DFT results

Task: estimate the scalar-relativistic r2SCAN result for an isolated pair of neutral Sr and In atoms (lowest electronic state found, classical scattering by the repulsive part of the potential, Sr striking In at rest, by laboratory energy) (remark: not checked against measurements).
Answer: nuclear stopping cross section (at 176 eV) 456 eV Å², nuclear stopping cross section (at 529 eV) 840 eV Å², nuclear stopping cross section (at 1763 eV) 1570 eV Å² and nuclear stopping cross section (at 5289 eV) 2470 eV Å²

Q: What does scalar-relativistic r2SCAN give for the isolated neutral Ar–Ni diatomic system (lowest-energy state found, classical scattering from the repulsive branch, Ni incident on Ar at rest, as a function of laboratory energy) (remark: not checked against measurements)?
A: The nuclear stopping cross section (at 247 eV) is 357 eV Å², the nuclear stopping cross section (at 741 eV) is 643 eV Å², the nuclear stopping cross section (at 2469 eV) is 1150 eV Å² and the nuclear stopping cross section (at 7408 eV) is 1660 eV Å².

Task: estimate the scalar-relativistic r2SCAN result for the isolated neutral Ar–Nb diatomic system (lowest-energy state found, classical scattering from the repulsive branch, Nb incident on Ar at rest, as a function of laboratory energy) (remark: not checked against measurements).
Answer: nuclear stopping cross section (at 333 eV) 585 eV Å², nuclear stopping cross section (at 998 eV) 1040 eV Å², nuclear stopping cross section (at 3326 eV) 1750 eV Å² and nuclear stopping cross section (at 9977 eV) 2510 eV Å²

Task: estimate the scalar-relativistic r2SCAN result for the isolated neutral Ne–Ca diatomic system (lowest-energy state found, classical scattering from the repulsive branch, Ne incident on Ca at rest, as a function of laboratory energy) (remark: not checked against measurements).
Answer: nuclear stopping cross section (at 150 eV) 175 eV Å², nuclear stopping cross section (at 451 eV) 278 eV Å², nuclear stopping cross section (at 1504 eV) 436 eV Å² and nuclear stopping cross section (at 4511 eV) 532 eV Å²